Calculated properties

- MgNiSi in P4/nmm, No. 129, (1 0 0) surface, 5.8 Å film: r2SCAN+rVV10 work function 4.43 eV
- Al₂CTa₃ in P4₁32, No. 213, (0 0 1) surface, 8.8 Å film: WC work function 4.11 eV
- AlGa₂Mg₃, (010) slab, about 7 Å thick ({001} on the underlying tetragonal axes): HSE12+SOC work function 3.55 eV
- RuSeSn, (010) slab, about 9 Å thick (on the ordered crystal's own axes): LDA work function 4.53 eV